formula	system	method	d_min(O_ads-Ni_surf) [Å]
atomic O adsorbed on bare Ni(111)	coverage 1.20 per nm²	vdW-DF2	1.86